(0001) β-germanium nitride surface (P6<sub>3</sub>/m, #176), slab thickness = 4.7 Å | SevenNet-0 (machine-learned potential) | specific surface energy: 1.87 J/m^2
monoclinic KAg<sub>3</sub>Se<sub>2</sub> (C2/m, #12) | DFT-PBE | shortest interatomic distance: 2.626 angstrom